## β-Si3N4(0001) (6.0 NH2/nm², 6.0 NH/nm²), surface N atom (bonded to 2 H and Si, and to S of the adsorbate; donating an H bond to N; level with the adsorbate-free surface's top heavy atom) beside adsorbed atomic S, at a coverage of 0.67/nm²
r2SCAN ΔSCF on r2SCAN+rVV10 geometries results
remark: its lab check passed, but had no case like this; at best metastable, as a reacted form is lower
N 1s core-level binding energy (CLBE, from the surface's pre-adsorption vacuum level, aligned to one measured peak): 404.05 eV
N 1s BE shift from the substrate signal: 3.63 eV
N 1s core-level shift excluding final-state screening, relative to the same line of the substrate: 3.07 eV
ΔBE_final(N 1s) vs. substrate peak: 0.56 eV

## uncovered (110) face of molybdenum, N atom (in C6H14N; bonded to 2 C, and to 2 Mo of the surface) of the adsorbed product of the step SiH3(NiPr2) → SiH3* + NiPr2*, at a coverage of 0.89/nm²
RPBE ΔSCF on r2SCAN+rVV10 geometries results
remark: its lab check passed, but had no case like this; the product may have lower forms
N 1s binding energy (referenced to the Fermi level, calibrated to one measured line): 398.19 eV